Within PBEsol, CsRbGa$_2$S$_4$ (C2, No. 5) is found to have an orientationally averaged effective hole mass (harmonic average) of 1.760 m0, a polycrystalline shear modulus in the Voigt-Reuss-Hill approximation of 7.61 GPa, a Hill Young's modulus E$_H$ of 19.67 GPa, a highest zone-center phonon frequency of the computed cell of 383.6 cm⁻¹, an isotropic Poisson ratio (VRH) of 0.292 and a longitudinal sound velocity v$_l$ (polycrystalline) of 2.740 km s⁻¹.
Within r2SCAN, Al$_6$As$_5$N (P31m, No. 157) is found to have an orientationally averaged effective hole mass (harmonic average) of 0.340 m0, a highest zone-center phonon frequency of the computed cell of 587.2 cm⁻¹ and a formation energy referenced to the P63mc phases of AlN and AlAs of 111.1 meV atom⁻¹.
Within HSE06, ZrSi3C4 (R3m) (remark: doubtful) is found to have an orientationally averaged effective hole mass (harmonic average) of 0.750 m0.
Within optPBE-vdW, Sr2CN2F2 (P-3m1) (remark: doubtful) is found to have an orientationally averaged effective hole mass (harmonic average) of 6.206 m0.